Computed values

Silver on the nitrogen site in Ta₂N (ditantalum nitride) (P3̄1m) (energetically preferred inequivalent site, rich-limit μ set by the bulk elements or by vacancies forming spontaneously, secondary compounds excluded) was studied in RPBE on r2SCAN geometries (remark: not checked against measurements), where its solution energy of Ag under Ta-rich conditions, relative to bulk Ag equals 6.39 eV and its solution energy of Ag under N-rich conditions, relative to bulk Ag equals 8.74 eV.
Within HSE06 on r2SCAN geometries, an interstitial K atom in a-SiO₂ with an OH:Si ratio of 1:6 (q = +1, midgap Fermi level, mean over the most stable site in each supercell) (remark: not checked against measurements; the glass is a bond-switching model) is found to have a solution energy relative to a free K atom of -3.65 eV.
Within RPBE on r2SCAN geometries, zirconium on the titanium site in TiAl₃ (titanium trialuminide) (I4/mmm) (remark: not checked against measurements) is found to have a dissolution energy of Zr with elemental bulk Zr and Ti as reference states of -0.12 eV.
A phosphorus interstitial in Ru (ruthenium) (P6₃/mmc) (preferred site, P with 6 Ru nearest neighbors, PH₃ as P source and H₂ as by-product) was studied in r2SCAN+rVV10 on rescaled r2SCAN geometries (remark: not checked against measurements; the small cell strains the interstitial, raising its energy), where its solution energy without ZPE correction equals 3.32 eV and its energy of dissolution (r2SCAN ZPVE included) equals 3.17 eV.
Within r2SCAN, an extra K atom in amorphous Al3O3N (charge +1, Fermi level at mid-gap, mean over cells' lowest sites) (remark: not checked against measurements; a learned potential made the glass; the glass settled further in some cells) is found to have a dissolution energy relative to bulk K of -0.03 eV and a solution energy relative to a free K atom of -0.88 eV.
Within RPBE on r2SCAN geometries, a single interstitial Cu atom in a-Cu₅₀Ta₅₀ (atom relaxed after insertion at the largest voids, unweighted mean over sites) (remark: not checked against measurements; a learned potential made the glass) is found to have a dissolution energy relative to bulk Cu of 0.56 eV and a saddle-point solution energy of the lowest-barrier hop vs. bulk Cu of 1.37 eV.
An oxygen interstitial in Co (cobalt) (Fm3̄m) (ferromagnetic, energetically preferred site, O with 6 Co neighbors, O referenced to gas-phase O₂) was studied in r2SCAN on rescaled RPBE geometries (remark: the same calculation in RPBE missed its lab check on heats of solution; this functional tends to overestimate metals' moments), where its solution energy without ZPE correction equals -0.29 eV and its ZPE-corrected solution energy (ZPE from RPBE) equals -0.27 eV.
Within r2SCAN, hafnium on the silicon site in TiSi₂ (titanium disilicide) (Fddd) (chemical-potential range limited by precipitation of the pure elements or by vacancies forming spontaneously, without other compounds as competing phases) (remark: not checked against measurements) is found to have a solution energy of Hf under Ti-rich conditions, relative to bulk Hf of 0.54 eV and a solution energy of Hf under Si-rich conditions, relative to bulk Hf of 1.33 eV.